Task: estimate the r2SCAN result for Zr2O in P312, #149.
Answer: formation energy per atom -2.0 eV atom⁻¹

Q: What does r²SCAN+rVV10 give for anti-K2NiF4-type Ca4Sb2O?
A: The formation energy per atom is -1.9 eV atom⁻¹.

Q: What does r²SCAN+rVV10 give for MnSc7Br12 in R-3, #148?
A: The formation energy per atom is -1.6 eV atom⁻¹.

Q: What does r²SCAN+U give for CsCeCu2Cl8 in C2/m?
A: The formation energy per atom is -1.6 eV atom⁻¹.

Q: What does r2SCAN give for Na3Cr2PaSe6 in C2/m, #12?
A: The formation energy per atom is -1.3 eV atom⁻¹.

Q: What does r2SCAN give for Mg5Hg3 in P6_3/mcm, #193?
A: The formation energy per atom is -0.2 eV atom⁻¹.
Experiment gives it a formation enthalpy of -217 kJ/mol for Mg5Hg3 (298 K, Knudsen effusion mass spectrometry).

Q: What does r2SCAN give for MgAu8Al2 in P-1?
A: The formation energy per atom is -0.3 eV atom⁻¹.

Q: What does r2SCAN give for PdSnS in P213?
A: The formation energy per atom is -0.5 eV atom⁻¹.

Q: What does r2SCAN give for Na4Y3TiS8 in R-3m, #166?
A: The formation energy per atom is -2.0 eV atom⁻¹.

Task: estimate the r2SCAN result for K3PdH3 in P4_2/mnm, #136.
Answer: formation energy per atom -0.3 eV atom⁻¹

Task: estimate the r2SCAN result for Sc10Si3Sb3 in P-62m, #189.
Answer: formation energy per atom -0.9 eV atom⁻¹

Task: estimate the r2SCAN result for YNiZn in P-62m, #189.
Answer: formation energy per atom -0.4 eV atom⁻¹

Task: estimate the r2SCAN result for Sc6In2B in Fm-3m, #225.
Answer: formation energy per atom -0.5 eV atom⁻¹

Task: estimate the r²SCAN+U result for CsHgNiF6 in Imma, #74.
Answer: formation energy per atom -2.1 eV atom⁻¹

Task: estimate the r²SCAN+rVV10 result for La7AsBr12 in R-3.
Answer: formation energy per atom -2.0 eV atom⁻¹

Task: estimate the r2SCAN result for HfRu6Al5 in Immm, #71.
Answer: formation energy per atom -0.7 eV atom⁻¹

Q: What does r²SCAN+rVV10 give for RbSrScCl6 in P-31c?
A: The formation energy per atom is -2.6 eV atom⁻¹.

Q: What does r2SCAN give for half-Heusler DyPdBi?
A: The formation energy per atom is -1.1 eV atom⁻¹.

Q: What does r2SCAN give for Sc6Sn2O in Fm-3m?
A: The formation energy per atom is -1.1 eV atom⁻¹.

Task: estimate the r2SCAN result for Cs2KNpO5 in Immm.
Answer: formation energy per atom -2.4 eV atom⁻¹

Task: estimate the r2SCAN result for MoRh4Pt7 in P-1, #2.
Answer: formation energy per atom -0.1 eV atom⁻¹

Task: estimate the r2SCAN result for GdYW2Si2C in Cm, #8.
Answer: formation energy per atom -0.6 eV atom⁻¹

Task: estimate the r2SCAN result for CsAs4F13 in I-4, #82.
Answer: formation energy per atom -2.4 eV atom⁻¹

Q: What does r²SCAN+rVV10 give for C10H18N2O7 in Pc?
A: The formation energy per atom is -0.5 eV atom⁻¹.